Computed values

With r2SCAN, we obtain for the (S_O + V_O) complex in m-hafnium dioxide (3-fold Hf-coordinated O site (mean distance 2.08 Å) and 3-fold Hf-coordinated O site (mean distance 2.08 Å), total magnetic moment 1 μB for q = +1 and 0 μB for q = 0, metastable configuration for q = 0) (remark: such energies were too low in their lab check) a classical (Franck-Condon) emission energy for radiative electron capture at charge +1 of 0.10 eV and a vertical photoionization energy for electron emission from charge state 0 of 1.73 eV.
Calculations on an F atom (bonded to 2 In of the surface; one of 2 alike) of reacted ClF3 (split into Cl (on In and P), 2 × F (on In) and F (on P)) on bare InP(110) surface (surface concentration Γ = 0.68 nm⁻²) with r²SCAN+rVV10 (remark: other products may be lower) yield a shortest adsorbate–surface F–In distance of 2.14 Å, a longest adsorbate–surface F–In bond of 2.15 Å and a height h above the top non-H atom of the adsorbate-free slab of -0.9 Å.
Calculations on an O atom (neighbours Ga at 1.84 Å (which has 4 O), Zn at 2.00 Å (4 O), Zn at 2.05 Å (4 O), In at 2.37 Å (4 O); 2.57 Å from the defect) at an O vacancy with one H 3.0 Å away (charge -1; as H on metal; the missing O was bonded to 1 In and 2 Zn; the metals nearest to the vacant site are In at 1.5 Å, Zn at 1.7 Å, Zn at 2.6 Å, Ga at 3.1 Å and Zn at 3.1 Å) in amorphous indium gallium zinc oxide with an atomic ratio of In:Ga:Zn = 1:1:4 with r2SCAN (remark: not checked against measurements; a learned potential made the glass; metals trap two of the electrons, and in HSE06 such forms are almost never as stable as charge +1; without the cell's charged background, about 0.2 eV higher per unit of positive charge; with the core hole its sign may differ) yield an initial-state O 1s core-level binding energy shift relative to the O average in the defect-free film of 0.24 eV and an O 1s BE shift (initial state only, same atom, defective minus pristine) of -0.50 eV.
Calculations on the band of the O-H stretch of OH bonded to Si (3 modes per cell) at the reacting site before the step O-H* + MoO2Cl2 → O-MoO2Cl* + HCl on Si₀.₅Ge₀.₅(100), dimers OH-terminated on Si and H-terminated on Ge, alternating sides along the row (in-plane cell area of 1.2 nm²) with PBEsol (remark: one random arrangement of the alloy) yield an intensity-weighted band center in the harmonic approximation of 3692 cm-1.